DFT results

The point defect Ir$_{\mathrm{Al}}$ in Al$_4$Sb$_3$As in P-43m (ordered alloy) was studied in DD-RSH-CAM, where its nearest-neighbor Ir-As distance (charge state -2) equals 2.43 Å and its Ir off-site displacement, q = -2 equals 0.23 Å.